Calculated properties

We ran DFT (r2SCAN) on a pair made of a substitutional Al impurity at the Si site and O in an interstitial position in 4H-CSi (4H polytype, charge state +1, point group Cs) and found that its bond length r(O–C) in the defect centre is 1.329 Å, its bond length r(Al–O) in the defect centre is 1.902 Å and its net spin magnetic moment is 0 μB.